DFT results

Formula	Symmetry	Case	Theory	Remark	Result
Fe-Pd-Ni-Al compound FePd3Ni3Al	P-4m2	-	AM05	-	density of states within about 0.2 eV of the Fermi level 0.774 states/eV per atom; spin polarisation near the Fermi level -39.50 %; largest spin moment on one atom 3.048 μB
cadmium zinc telluride CdZn7Te8	R3m	-	bond-order (force field)	-	volume 28 Å³/atom
yttrium indium nitride Y2InN3	P-3m1	-	PET-OMat-S (machine-learned potential)	-	volume 14 Å³/atom
W3Mn3B4	Amm2	-	DFT (PBEsol)	-	lattice constant a 3.142 Å; lattice constant b 8.032 Å; lattice constant c 7.915 Å; density 12.63 g/cm³; mean distance to the nearest neighbour 2.090 Å; shortest distance from W to its first shell of neighbours 2.299 Å
Zr-Al compound Zr10Al7	P-31m	-	PET-OMat-S (machine-learned potential)	without LO-TO splitting	highest zone-center phonon 296 cm-1
Ge2N2O	Cmc2_1	(100) plane strained biaxially by -3.6%, remaining dimensions unchanged	DFT (PBEsol)	-	electron effective mass 0.32 m_e
lithium cobalt chloride Li2CoCl4	Cmmm	-	DFT (PBEsol)	-	volume 18 Å³/atom
KNaGa2Te4	I422	+2% uniaxial strain along [110]	DFT (PBEsol)	-	theoretical smallest direct gap 0.543 eV